Calculated properties

Task: estimate the SG4 result for SrRhAl4Si2 (space group P4/mmm).
Answer: N(E) within ~0.2 eV of EF 0.227 states/eV per atom

Q: What does WC give for BaCuGe (space group P-6m2)?
A: The N(E) within ~0.2 eV of EF is 0.813 states/eV per atom and the mean Fermi velocity ⟨vF⟩ is 3.575 10⁵ m/s.

Task: estimate the rMS-RPBEl result for CuAgZnSiSTe3 (space group P1).
Answer: harmonic average of the effective mass of holes over crystal directions 0.216 m0 and mixing energy relative to Cu2ZnSiSTe3 and Ag2ZnSiSTe3 in the Cm structure 4.954 meV per atom

Q: What does PBEsol give for rubidium calcium magnesium fluoride (Rb2CaMgF6) (space group Fm-3m) (pressurized to 1.5 GPa)?
A: The V/N is 14.9 Å^3/atom.

Task: estimate the HSE06 result for ZnSnO3 (zinc tin trioxide) (space group C2/m).
Answer: theoretical E_gap 2.67 eV
Experimentally, ZnSnO3 (phase not stated) has a band gap of 3.5 eV (1e+20 carriers per cm³).

Q: What does HSE06 give for Cd3Pt4Zn (space group I4/mmm)?
A: The V/N is 16.4 Å^3/atom.

Q: What does PBEsol give for the Sc-Rh-Pt compound Sc2RhPt (space group P4/mmm)?
A: The V/N is 16.7 Å^3/atom.

Task: estimate the PET-OMAD-S (machine-learned potential) result for AgCuAl6 (space group Fm-3m).
Answer: GH 35.03 GPa, modulus of elasticity (Hill average) 93.74 GPa, c11 147.2 GPa, c12 70.87 GPa, c44 33.08 GPa and νH 0.338